DFT results

CrGeTe₃, 2D slab, +4% biaxial strain in its plane by DFT-PBE => E_vac − E_CBM 4.61 eV
H₆KLaZn (P3m1) by r²SCAN+D3(BJ)-ATM (remark: without LO-TO splitting) => maximum zone-center phonon frequency (no LO-TO splitting) 1354 1/cm
ordered Mg₀.₅Cd₀.₅S (R-3m), at 12 GPa by DFT-PBE => lowest optical-branch frequency at the BZ center (negative for an imaginary mode) 145.0 1/cm
CaCd2S3 (Cmmm) by DFT-PBE (remark: doubtful: it includes the strain energy of another functional's geometry) => E_form -0.75 eV/atom